O6 Si2 Ti1 (space group C2), (001) facet; r²SCAN; ionization energy 8.49 eV
calcite-type FeBO3, (10-14) facet; r²SCAN; ionization energy 7.01 eV
BaTa2O6 (space group P-31m), (10-11) surface; r²SCAN; ionization energy 7.26 eV
2H-MoSe2, (0001) facet; r2SCAN+rVV10; ionization energy 5.36 eV
Ba2S3 (space group I41md), (100) surface; r2SCAN+rVV10; ionization energy 4.23 eV
Cl5 La4 N1 (space group C2/m), (100) facet; r2SCAN+rVV10; ionization energy 2.91 eV
Al1 Cd1 Cu1 Te3 (space group C2221), (011) facet; r²SCAN; ionization energy 5.14 eV
Mn1 O6 Sn2 (space group P42/mnm), (110) facet; r²SCAN; ionization energy 7.37 eV
Mg5 S1 Te4 (space group I-4), (120) facet; r2SCAN+rVV10; ionization energy 6.03 eV
Br1 I2 K3 (space group P-3m1), (10-12) facet; r²SCAN; ionization energy 5.88 eV
Al1 Cs1 F4 (space group P-62m), (10-10) facet; r2SCAN+rVV10; ionization energy 7.33 eV
NiAs-type AlP (space group P63/mmc), (11-24) surface; r²SCAN; ionization energy 5.02 eV
Ge2 Mg1 O5 (space group Pbam), (100) facet; r²SCAN; ionization energy 7.73 eV
Zn2PN3 (space group Cmc21), (100) surface; r²SCAN; ionization energy 5.32 eV
Li1 N1 O3 (space group R-3c), (10-14) facet; r2SCAN+rVV10; ionization energy 7.30 eV
S3 Zr1 (space group P21/m), (001) facet; r2SCAN+rVV10; ionization energy 6.30 eV